Computed values

crystal  case  functional  remark  log10 of the equilibrium fractional coverage by the intact molecule at 250 °C, ignoring reactions
amorphous SiO<sub>2</sub> with 4.1 OH/nm²  tricarbonyl(2,3-dimethylbutadiene)ruthenium adsorbed on a full inhibitor layer of butylphosphonic acid (bound by BuPO3H2 + OH* → PC4H10O3* + H2O; 3.4 per nm²), less one molecule per cell,, 1.45 nm² cell, gas at 10 Pa  transition-state theory on ωB97M-V//r2SCAN+rVV10  not checked against measurements; one patch of a glass that a learned potential made; the slab has a lower form; with estimated vibrations  -6.4